First-principles data

When Cs3NbSeTe3 [R3m] is calculated with AM05, the reciprocal of the direction-averaged inverse hole effective mass is 1.222 mₑ.
When TiCoNiAl [F-43m] is calculated with DFT (r2SCAN), the volume is 12.5 Å3/atom.
When W4Pt [R-3m] (on the lattice of V4Pt) is calculated with DFT (PBEsol), the basal-plane ρ_e-ph at 300 K is 25.41 μΩ-cm, the phonon contribution to the c-axis resistivity at 300 K is 15.58 μΩ-cm, the electron-phonon coupling constant λ is 0.704 and the electronic MFP λ_e (T = 300 K) is 4.260 nm.
When Cu3AlS4 [I-42m] is calculated with DFT (LDA), the formation energy per atom is -0.63 eV per atom.